Computed values

## RbPdPu2S4 (Cmcm)
r²SCAN results
Pd-projected spin moment magnitude from a calculation with spin-orbit coupling: 0.26 μB
Pu-projected spin moment magnitude from a calculation with spin-orbit coupling: 4.41 μB
S-projected spin moment magnitude from a calculation with spin-orbit coupling: 0.10 μB
total m_s (with SOC): 8.86 μB per formula unit